Computed values

[DFT (r2SCAN)] KYNb6F18 [R3]: 2p-projected electron count per F site in the occupied bands = 5.5, mean energy of the filled fluorine 2p states measured from the valence band edge = -6.62 eV
[DFT (r2SCAN)] La2AuGa [P4/mmm]: 4s-projected electron count per Ga site in the occupied bands = 1.2, centre of gravity of the occupied Ga 4s states with respect to the Fermi energy = -5.89 eV, 4p-projected electron count per Ga site in the occupied bands = 2.0, centre of gravity of the occupied Ga 4p states with respect to the Fermi energy = -1.38 eV
[DFT (r2SCAN)] Pd5AlSn [P4/mmm]: 4d-projected electron count per Pd site in the occupied bands = 9.4, centre of gravity of the occupied Pd 4d states with respect to the Fermi energy = -2.71 eV, 3p-projected electron count per Al site in the occupied bands = 1.9, centre of gravity of the occupied Al 3p states with respect to the Fermi energy = -3.78 eV, 5s-projected electron count per Sn site in the occupied bands = 1.4, centre of gravity of the occupied Sn 5s states with respect to the Fermi energy = -7.68 eV
[DFT (r2SCAN)] Fe2Ga [P-62m]: 3d-projected electron count per Fe site in the occupied bands = 6.7, centre of gravity of the occupied Fe 3d states with respect to the Fermi energy = -2.69 eV, 4s-projected electron count per Ga site in the occupied bands = 1.2, centre of gravity of the occupied Ga 4s states with respect to the Fermi energy = -7.52 eV, 4p-projected electron count per Ga site in the occupied bands = 2.7, centre of gravity of the occupied Ga 4p states with respect to the Fermi energy = -4.11 eV